Computed values

Mg2LaBiO6 [R3], R3-type order, 62% pairs of dissimilar atoms / HSE06 / energy measured from that of the R3 ordering with an unlike-pair fraction of 100% 78.96 meV/atom
Au8Ag [I4/mmm], [110] axis strained uniaxially by +0.5% / PET-OMat-S (machine-learned potential) / V/N 18.0 A^3/atom
LaCoH6 [R-3m] / PET-OMat-S (machine-learned potential) / enthalpy of formation -0.42 eV per atom
Sr2CaGa2P4 [P1], [100] axis strained uniaxially by +1% / r2SCAN / distance from Ga to its farthest first-shell neighbor 2.455 Å
HfCSi2O8 [P3] / PBEsol / V/N 15.1 A^3/atom
RuAsS [P2_1] / PBEsol / V/N 15.9 A^3/atom
CaTa2O6 [P4/mmm] / MACE-MPA-0 (machine-learned potential) / lowest q = 0 optical phonon frequency ν_opt (minus sign if imaginary) -52.97 cm-1
Y2MnZrS6 [R3] / LDA / electron band mass 1.31 m_e